r2SCAN+rVV10 run on Se(SiMe3)2 adsorbed on α-cristobalite SiO2(101) with 4.9 single silanols per nm², coverage 0.61 per nm², intact finished: adsorbate charge state from Bader charge analysis (net charge, electron gain negative) = 0.10 e, adsorption-induced vacuum level shift = -0.51 eV
rev-vdW-DF2 run on CH2CHC(C)O/Mo(321) adsorption system finished: sum of net atomic Bader charges over the adsorbate = -1.85 e, change in work function due to adsorption of one adsorbate per 1.11 nm² = -0.04 eV, wavenumber of the stiffest harmonic adsorbate mode = 3069 cm-1
rev-vdW-DF2 run on CH2C(CH2)O/Ru(10-15) adsorption system finished: sum of net atomic Bader charges over the adsorbate = -0.64 e, change in work function due to adsorption of one adsorbate per 1.35 nm² = -0.07 eV, wavenumber of the stiffest harmonic adsorbate mode = 3072 cm-1
rev-vdW-DF2 run on Ir(EtCp) adsorbed on Ir(211) finished: sum of net atomic Bader charges over the adsorbate = -0.03 e, change in work function due to adsorption of one adsorbate per 1.09 nm² = -1.16 eV, wavenumber of the stiffest harmonic adsorbate mode = 3112 cm-1
rev-vdW-DF2 run on PF3 adsorbed on the Rh(111) surface precovered with 6.0 × 10^14 Cl atoms/cm², 1.01 nm² cell finished: sum of net atomic Bader charges over the adsorbate = 0.10 e, change in work function due to adsorption = 0.12 eV, wavenumber of the stiffest harmonic adsorbate mode = 831 cm-1
rev-vdW-DF2 run on SiClF adsorbed on the Co/Si-terminated CoSi2(110) surface finished: sum of net atomic Bader charges over the adsorbate = 0.05 e, change in work function due to adsorption of one adsorbate per 1.21 nm² = 0.24 eV, wavenumber of the stiffest harmonic adsorbate mode = 824 cm-1
r2SCAN+rVV10 run on HfCp2Cl2 adsorbed on hydroxylated α-Al2O3(0001), with 15.3 bridging OH per nm², coverage 0.73 per nm², intact finished: adsorbate charge state from Bader charge analysis (net charge, electron gain negative) = 0.00 e, adsorption-induced vacuum level shift = 0.62 eV
rev-vdW-DF2 run on CH2C/Cu(111) adsorption system finished: sum of net atomic Bader charges over the adsorbate = -0.45 e, change in work function due to adsorption of one adsorbate per 0.9 nm² = -0.36 eV, wavenumber of the stiffest harmonic adsorbate mode = 3059 cm-1